Computed values

orthorhombic Rb<sub>2</sub>PdTe<sub>2</sub> in Immm by r²SCAN+rVV10 → magnetic moment per atom 0.0 μB per atom
cubic ZrTiNb<sub>2</sub> in F-43m by r2SCAN → maximum local magnetic moment 1.14 μB, volume magnetization μ<sub>0M</sub> 0.25 T, unsigned degree of spin polarisation at E<sub>F</sub> 23 %, energy change from FM to the most stable non-FM ordering 62.2 meV per magnetic atom
ScNb3S5 in P3m1 by r²SCAN, for the best-conducting or the mean polarisation → first plasmon energy E<sub>p</sub> (best-conducting or mean polarisation) 4.35 eV
tetragonal BaPt<sub>3</sub>Se<sub>4</sub> in P4/m, temperature: 300 by r2SCAN → Γ<sub>4ph</sub>/Γ<sub>total</sub> of heat-carrying phonons at 300 K (r2SCAN, BTE) 9 %, Λ<sub>50</sub> at 300 K (phonon BTE, r2SCAN) 47.1 nm